| Crystal | Symmetry | System | Method | Remark | Result |
|---|---|---|---|---|---|
| TaTiN2 | Pmc21 | - | DFT-HSE06 | - | calculated band-gap energy 0.00 eV |
| RbKCs2Te2 | P-4m2, #115 | - | DFT-r2SCAN | without LO-TO splitting | top zone-centre optical mode 91 cm⁻¹ |
| MgY4Zn2Al | R-3m | - | DFT (LDA) | doubtful: it includes the strain energy of another functional's geometry | formation enthalpy -0.28 eV/atom |
| AuCuBa2O4 | P4/mmm, #123 | -1% (100) biaxial strain | PBEsol+DMFT | - | largest local d moment surviving at long times in the paramagnet 0.017 Bohr magnetons; max. instantaneous d moment 0.482 Bohr magnetons; quasiparticle mass renormalisation 1.002 |